Computed values

Compound & Space group & Case & Theory & Remark & Result \\
\hline
Rh(CH2CHCH2)(CO)2* → Rh(CH2CHCH)(CO)2* + H* on Al/Rh-terminated RhAl(110) with 2.0 preadsorbed CH3CH(CH2)CH3 per nm² & - & 1.01 nm² cell & harmonic transition-state theory on RPBE//rev-vdW-DF2 & the barrier may be too high, as the path starts above the reactants' lowest state; may be too fast, as any rise to the separated fragments isn't counted & log10 of the reactive sticking probability at 300 °C, assuming no blocking by the layer -6.3 \\
HfSiO4 & I41/amd & Mn on Hf's site, charge +2, spin 5/2, about Cs symmetry, nucleus: Hf with 8 O at 2.07 to 2.34 Å, 3.37 Å from the atom with the most spin & r2SCAN on HSE06 geometries & - & ∫(ρ↑ − ρ↓) dV over the atom's Voronoi cell 0.001 electrons \\
Hf-site Na in amorphous Hf41Si11N48 & - & mean over sites & RPBE on r2SCAN geometries & not checked against measurements; a learned potential made the glass; only 2 sites gave a value; sites were chosen for an easy hop of the host's atom & hopping barrier to a neighbouring vacant Hf site 0.29 eV; activation energy of the vacancy hop relative to that of Hf itself (difference in barriers minus vacancy binding) -0.80 eV \\
Ti2CN & I41/amd & O trapped at a vacancy of N, O next to 6 Ti, including the vacancy's formation, O taken from H2O with release of H2, removed N referred to the pure element & r2SCAN & not checked against measurements & E_sol (no ZPE) 0.52 eV; heat of solution with zero-point correction 0.28 eV \\
TiC & Fm-3m & interstitial P, most stable site, P takes a site of C and pushes that atom out, P next to 1 C and 6 Ti, host C displaced off the lattice sites & r2SCAN & - & ħω_min of the three P normal modes (frozen host) 51 meV; P vibrational energy ħω (middle of three modes, frozen host lattice) 54 meV; ħω_max of the three P modes (fixed host) 58 meV \\
4H-SiC & P63mc, no. 186 & As substitutional on Si next to a B substitutional on C, 4H polytype, charge +1, spin 1/2, on the quasi-cubic site of C and the quasi-cubic site of Si, about C1 symmetry, nucleus: Si with 4 C at 1.88 to 1.90 Å, 4.75 Å from the atom with the most spin & PBEsol on HSE06 geometries & probably depends on the cell's size & ∫(ρ↑ − ρ↓) dV over the atom's Voronoi cell 0.011 electrons \\
β-Si3N4(0001) with 6.0 NH2 and 6.0 NH per nm² & - & reaction N-SiH2(NEt2)* + NH2 → N-SiH2(NH2)* + NEt2 (ligand's substitution by a radical; following N-H* + SiH2(NEt2)2 → N-SiH2(NEt2)* + HNEt2; the grafted Si is bonded to one NH of the surface), 1.50 nm² cell & transition-state theory on HSE06-D3(BJ)//r2SCAN+rVV10 with a CCSD(T) cluster correction & not checked against measurements & lg(r/s⁻¹) per free surface site, gas → TS, 1 Torr, 100 °C -0.7; lg(r/s⁻¹) per free surface site, gas → TS, 1 Torr, 200 °C -0.2; lg(r/s⁻¹) per free surface site, gas → TS, 1 Torr, 300 °C 0.2; lg(r/s⁻¹) per free surface site, gas → TS, 1 Torr, 400 °C 0.5; log k (base 10, s⁻¹) relative to the beginning of the reaction pathway, T = 100 °C 5.9; log k (base 10, s⁻¹) relative to the beginning of the reaction pathway, T = 200 °C 7.0 \\
amorphous multicomponent oxide with In, Ga and Zn cations in a mole ratio of 2:1:3 & - & O atom (of a hydroxyl; neighbours Ga at 1.98 Å (which has 4 O), Zn at 2.25 Å (5 O), In at 2.29 Å (6 O); H at 0.975 Å; 0.97 Å from the defect) at interstitial H (charge +1; as a hydroxyl; nearest metals Ga at 2.4 Å, Zn at 2.6 Å, Zn at 2.7 Å, In at 2.7 Å and Ga at 3.0 Å) & r2SCAN with half a core hole & such values missed their lab check; a learned potential made the glass & shift in the O K-edge absorption threshold with respect to the same atom without the defect 1.81 eV; O K-edge XAS centroid shift vs. the same atom in the defect-free structure 0.97 eV \\
In2O3 (Ia-3) at a substitutional Se doping level of 1.9×10²¹/cm³ (6.25% of In positions) & - & periodic array of neutral dopants, site beside 6 O, at the undoped r2SCAN lattice, site symmetry 1, no spin-orbit coupling & r2SCAN & the same calculation in HSE06 missed its lab check; another form is close in energy, and other methods may prefer it & increase in the optical gap ΔEg,opt (undoped host, rigid bands, equal electron density) 1.716 eV; m*_opt (undoped host, rigid bands, same electron concentration) 0.463 m_e; unscreened plasma energy of the undoped host in the rigid-band approximation at the same electron concentration 2.38 eV \\
rutile TiO2 & - & Mn substitutional on Ti, charge +1, spin 2, about C1 symmetry, nucleus: Mn with 6 O at 1.86 to 1.96 Å, part of the defect and with the most spin & HSE06 & not checked against measurements; a lower, rearranged state exists & manganese-55 quadrupolar coupling constant 16.6 MHz; ηQ 0.17 \\
baddeleyite (ZrO2) & - & Ru substitutional on Zr, charge +1, spin 3/2, about C1 symmetry, nucleus: Ru with 6 O at 1.87 to 2.06 Å, part of the defect and with the most spin & HSE06 & transition-metal guests' couplings missed their lab check; the orbital term is left out, and may be large & ¹⁰¹Ru HFC tensor eigenvalue with the smallest absolute value 64.5 MHz; principal component of the ruthenium-101 hyperfine interaction with the second-largest magnitude 69.6 MHz; largest-magnitude principal value of the ¹⁰¹Ru hyperfine tensor 71.9 MHz; core-polarisation contribution to the isotropic ¹⁰¹Ru hyperfine constant 21.0 MHz \\
bare AlN(10-10) surface & - & surface N atom (bonded to 3 Al, and to Zn of the adsorbate; level with the adsorbate-free surface's top heavy atom) beside the adsorbed product of the step ZnEt2 → ZnEt* + Et*, coverage 1.08 per nm² & r2SCAN+rVV10 & the product may have lower forms & d_min(N–Al) 1.86 angstrom; maximum N–Al bond length 1.91 angstrom; surface–adsorbate N–Zn bond length 1.87 angstrom \\
reaction Ni(tmeda)Cl2* → NiCl2* + tmeda* on Ni(111) & - & tmeda: tetramethylethylenediamine & harmonic transition-state theory on rev-vdW-DF2 & this method missed its lab check on barriers; the barrier may be far too high, as the path may not begin at the reactant's lowest pose; it probably has a faster way to split; only an estimate, as no saddle converged & log10(kf/s⁻¹) at 200 °C 10.7; log10(kf/s⁻¹) at 300 °C 11.2; log10(kf/s⁻¹) at 400 °C 11.5; log10 of the reverse rate coefficient in s⁻¹ per surface site at 300 °C, for unit coverages of the reacting species 7.2; log10 of the reaction probability per incident gas molecule at 300 °C 0.0 \\
single W adatom on 1 ML pseudomorphic Ir/Cu(111) & - & - & transition-state theory on r2SCAN+rVV10 & not checked against measurements; the search for paths was incomplete; the adatom is metastable, as it's lower once it enters or rearranges the surface; a saddle lies slightly off the traced path; the adatom is partly embedded, or the surface buckles under it; the added element's arrangement is assumed; the prefactor is assumed, and may be tenfold off & site-to-site jump frequency per path along the easiest direction at 25 °C 73000 s⁻¹; site-to-site jump frequency per path along the easiest direction at 100 °C 3.6e+06 s⁻¹; site-to-site jump frequency per path along the easiest direction at 250 °C 3.3e+08 s⁻¹; site-to-site jump frequency per path along the easiest direction at 400 °C 4.3e+09 s⁻¹ \\
interstitially incorporated Mo in amorphous GeSe & - & charge 0, mean over cells' lowest sites & r2SCAN & this method missed its lab check; a learned potential made the glass & dNN of Mo 2.51 angstrom \\
alpha-AlF3(11-20) & - & ligand transfer F* + TiCl4 → Cl* + TiFCl3, which hands Cl to a top Al atom (originally bonded to 5 F), 1.39 nm² cell & HSE06-D3(BJ)//r2SCAN+rVV10 & r2SCAN+rVV10 missed its lab check on barriers; a higher saddle may lie on the way; a lower path may exist; a more strongly bound state lies off this path & overall activation energy with desorption included, taken as the largest climb from any state to a later one 1.53 eV \\